When electron carriers in Tl2ZrS3 in P2_1/m is calculated with r2SCAN + spin-orbit coupling (remark: The undoped crystal's own electrons and holes change the coefficient by 10 μV/K or more up to 10¹⁸ per cm³ at 900 K, and the second set's often at heavier doping and lower temperature too. Those values hang on the gap, and on giving electrons and holes the same relaxation time. r2SCAN usually makes a gap too narrow. HSE06 gives these bands a gap of 1.31 eV), the Seebeck coefficient S at T = 300 K and doping concentration 1e+18 cm⁻³ is -622 μV/K, the Seebeck coefficient S at T = 300 K and doping concentration 1e+19 cm⁻³ is -424 μV/K, the Seebeck coefficient S at T = 300 K and doping concentration 1e+20 cm⁻³ is -231 μV/K and the Seebeck coefficient S at T = 300 K and doping concentration 1e+21 cm⁻³ is -61 μV/K.
We ran HSE06 + spin-orbit coupling on HfTiS4 in P2/m and found that its largest principal value of the undoped σ/τ tensor at 600 K is 0.00040 ×10¹⁸ per Ω m s, its largest principal value of the undoped σ/τ tensor at 900 K is 0.027 ×10¹⁸ per Ω m s, its relaxation-time-normalized conductivity at 600 K (undoped, second-highest principal value) is 0.00035 ×10¹⁸ per Ω m s, its relaxation-time-normalized conductivity at 900 K (undoped, second-highest principal value) is 0.021 ×10¹⁸ per Ω m s, its σ_3/τ (undoped, 600 K) is 0.00029 ×10¹⁸ per Ω m s and its σ_3/τ (undoped, 900 K) is 0.020 ×10¹⁸ per Ω m s.
When holes in melilite-type Na2ZnV2O7 is calculated with r2SCAN + spin-orbit coupling, the Seebeck coefficient S at T = 300 K and doping concentration 1e+18 cm⁻³ is 696 μV/K, the Seebeck coefficient S at T = 300 K and doping concentration 1e+19 cm⁻³ is 498 μV/K, the Seebeck coefficient S at T = 300 K and doping concentration 1e+20 cm⁻³ is 301 μV/K and the Seebeck coefficient S at T = 300 K and doping concentration 1e+21 cm⁻³ is 119 μV/K.
We ran r2SCAN + spin-orbit coupling on AgCuIn2Te2Se2 in C2 (remark: The undoped crystal's own electrons and holes change the coefficient by 10 μV/K or more up to 10¹⁸ per cm³ at 300 K, up to 10¹⁹ at 600 K and up to 10²⁰ at 900 K, and the second set's often at heavier doping and lower temperature too. Those values, of which some even have their sign reversed, hang on the gap, and on giving electrons and holes the same relaxation time. r2SCAN usually makes a gap too narrow. HSE06 gives these bands a gap of 0.65 eV) and found that its Seebeck coefficient at zero doping and T = 300 K is -208 μV/K, its Seebeck coefficient at zero doping and T = 600 K is -123 μV/K and its Seebeck coefficient at zero doping and T = 900 K is -98 μV/K.
When RbLuBeF6 in P2_1/m (temperature: 300 K) is calculated with DFT-r2SCAN, the 100 × F_cubic/F_harmonic at classical thermal displacements is 18, the four-phonon percentage of the total scattering rate of heat-carrying phonons is 14 and the coherence contribution to lattice thermal conductivity in percent is 15.
We ran r2SCAN + spin-orbit coupling on Ba2ZnBiAs in P2_1/m (remark: The undoped crystal's own electrons and holes change the coefficient by 10 μV/K or more up to 10¹⁸ per cm³ at 600 K and up to 10¹⁹ at 900 K, and the second set's often at heavier doping and lower temperature too. Those values hang on the gap, and on giving electrons and holes the same relaxation time. r2SCAN usually makes a gap too narrow. HSE06 gives these bands a gap of 0.57 eV) and found that its largest principal value of the undoped σ/τ tensor at 300 K is 0.0032 ×10¹⁸ per Ω m s, its largest principal value of the undoped σ/τ tensor at 600 K is 0.38 ×10¹⁸ per Ω m s, its largest principal value of the undoped σ/τ tensor at 900 K is 2.3 ×10¹⁸ per Ω m s, its relaxation-time-normalized conductivity at 300 K (undoped, second-highest principal value) is 0.00071 ×10¹⁸ per Ω m s, its relaxation-time-normalized conductivity at 600 K (undoped, second-highest principal value) is 0.084 ×10¹⁸ per Ω m s and its relaxation-time-normalized conductivity at 900 K (undoped, second-highest principal value) is 0.50 ×10¹⁸ per Ω m s.
When SrBiF7 in P2_1/m (temperature: 300 K) is calculated with DFT-r2SCAN, the lattice thermal conductivity along the a axis within a single 100 nm grain is 0.73 W/(m·K), the b-axis κ_ph within one 100 nm crystallite is 0.76 W/(m·K) and the κ_L along c in a single 100 nm grain is 0.89 W/(m·K).
We ran r2SCAN + spin-orbit coupling on BaLaAuSe2S in Cmcm and found that its 900 K intrinsic carrier concentration is 3e+15 per cm³.
When Ag2SnSiS4 in Pmn2_1 is calculated with r2SCAN + spin-orbit coupling, the 900 K intrinsic carrier concentration is 1.3e+15 per cm³.
When RbYbO2 in R-3m (temperature: 300 K) is calculated with DFT-r2SCAN, the median group velocity of heat-carrying phonons along the direction of highest thermal conductivity is 1.8 km s⁻¹ and the median relaxation time of heat-carrying phonons along the highest-κ direction is 9.7 ps.
When holes in GaAl3As4 in P-43m is calculated with PBEsol on HSE06 bands + spin-orbit coupling, the total density-of-states effective mass at 300 K is 0.85 mₑ, the effective density of states (300 K) is 2.0 ×10¹⁹ per cm³, the modelled thermopower at 300 K for a carrier density of 1 × 10¹⁸ cm⁻³ is 420 μV/K, the modeled (S²σ)_max at 300 K is 19 μW/(cm K²), the high-frequency dielectric constant is 8.80 and the total dielectric constant (electronic + ionic) is 10.8.
When SrMg2BiSb in P3m1 (temperature: 600 K) is calculated with r2SCAN+rVV10, the 100 × F_cubic/F_harmonic at classical thermal displacements is 29, the four-phonon percentage of the total scattering rate of heat-carrying phonons is 16 and the coherence contribution to lattice thermal conductivity in percent is 3.
We ran r2SCAN + spin-orbit coupling on BeGeP2 in I-42d (remark: The undoped crystal's own electrons and holes change the coefficient by 10 μV/K or more up to 10¹⁸ per cm³ at 900 K, and the second set's often at heavier doping and lower temperature too. Those values hang on the gap, and on giving electrons and holes the same relaxation time. r2SCAN usually makes a gap too narrow. HSE06 gives these bands a gap of 1.58 eV) and found that its 600 K intrinsic carrier concentration is 1e+15 per cm³ and its 900 K intrinsic carrier concentration is 8.1e+16 per cm³.
We ran r2SCAN+rVV10 on SnBr2 in Pnma and found that its mean Sn on-site force constant is 58 N/m and its mean Br on-site force constant is 47 N/m.
When holes in WMoSeS3 in P3m1 is calculated with HSE06 + spin-orbit coupling, the Seebeck coefficient S at T = 300 K and doping concentration 1e+18 cm⁻³ is 489 μV/K, the Seebeck coefficient S at T = 300 K and doping concentration 1e+19 cm⁻³ is 294 μV/K, the Seebeck coefficient S at T = 300 K and doping concentration 1e+20 cm⁻³ is 117 μV/K and the Seebeck coefficient S at T = 300 K and doping concentration 1e+21 cm⁻³ is 32 μV/K.
When MgSc2SnO6 in R3 is calculated with DFT-r2SCAN (remark: signs depend on the cell's orientation), the r33 (ionic) is 3.42 pm/V, the r22 (ionic) is -1.12 pm/V, the r11 (ionic) is -0.71 pm/V, the r13 (ionic) is -0.57 pm/V, the r51 (ionic) is -0.11 pm/V and the r41 (ionic) is -0.41 pm/V.